At the LAK on r2SCAN geometries level, a Zn atom (bonded to 4 O; 3.53 Å from the defect) at an O vacancy holding one H (charge -1; as H on metal; the missing O was bonded to 4 Zn; nearest metals Zn at 1.8 Å, Zn at 1.8 Å, Zn at 2.0 Å, Zn at 2.2 Å and Ga at 3.1 Å) in a-GaZnO (Ga:Zn = 1:2) (remark: such values missed their lab check; a learned potential made the glass; it may ionize in a larger cell; metals trap two of the electrons, and in HSE06 such forms are almost never as stable as charge +1) shows a ⁶⁷Zn quadrupole coupling constant (C_Q) of -19.9 MHz.
According to r2SCAN with semicore states, a Zn atom (bonded to 4 O at 1.90 to 2.07 Å) in amorphous Ga-Zn oxide (Ga:Zn = 1:5) (defect-free, quenched sample 7) (remark: such values missed their lab check; a learned potential made the glass) has a ⁶⁷Zn quadrupole coupling constant (C_Q) of 23.5 MHz.